Simulation summary

* (010)-oriented BaMgO2 surface (space group Pnma), 6.9 Å thick: HISS (remark: doubtful: the cells may differ in a second way, such as a distortion that only some of them made, so their differences needn't come from the stated change) computed energy gap 3.9 eV
* LaOH (space group R-3m), neutral interstitial Li atom, 24-atom host supercell: LDA total spin moment per cell 0.969 Bohr magnetons, largest atomic spin magnetic moment 0.037 Bohr magnetons
* La2ZnO2 (space group I4/mmm), S substituting for O, 1 in 10: SG4 average DOS within approximately ±0.4 eV of the Fermi level 0.523 states/eV per atom
* VMo2, (010) slab, approximately 11 Å thick, {110} in cubic notation: rMS-RPBEl average DOS within approximately ±0.2 eV of the Fermi level 0.840 states/eV per atom